Within ωB97M-V//ωB97X-D3(BJ), gaseous GeS2 (name: germanium disulfide) is found to have a VIE of 10.07 eV.
Within PBEsol + Boltzmann transport with a constant mean free path, SrZn11 in No. 141 (r2SCAN-optimized geometry) (remark: the same calculation in r2SCAN missed its lab check; the mean Hall coefficient's sign depends on the scattering that is assumed) is found to have a 295 K ordinary Hall coeff. (low field, B along a, − for electrons, + for holes) of 3.20 ×10⁻¹⁰ m³/C, a normal Hall coefficient at 295 K in a weak magnetic field parallel to c (negative for n-type conduction) of -1.10 ×10⁻¹⁰ m³/C and an ordinary ⟨RH⟩ (295 K, B → 0, orientation average) of 1.77 ×10⁻¹⁰ m³/C.
Within ωB97M-V//r2SCAN+rVV10, the reaction Hf* + 4 F* + TMEDA(g) → Hf vacancy + HfF4(TMEDA)(g) (TMEDA = tetramethylethylenediamine) at a top Hf atom (originally bonded to already come out onto the surface, 6.3 Å from its site, and has 6 F) on m-HfO2(-111) fluorinated to 18.3 F per nm² (rebuilt surface geometry, in-plane cell area 1.31 nm²) (remark: not checked against measurements; the surface has many rebuilt forms, and lower ones may exist; the surface is metastable, as it has a lower form) is found to have an overall ΔE per removed atom of 0.75 eV.
a-InGaZnO (In:Ga:Zn = 2:1:3) (defect-free, melt-quenched sample 1) was studied in r2SCAN ΔSCF (remark: such values missed their lab check; a learned potential made the glass), where its Δ(ΔBE) vs. crystalline In2O3 (mean O 1s BE minus mean In 3d BE) equals 0.04 eV, its shift in the mean binding-energy separation (O 1s minus Ga 2p) with respect to crystalline β-Ga2O3 equals -0.40 eV and its Δ(ΔBE) vs. crystalline ZnO (mean O 1s BE minus mean Zn 2p BE) equals -0.41 eV.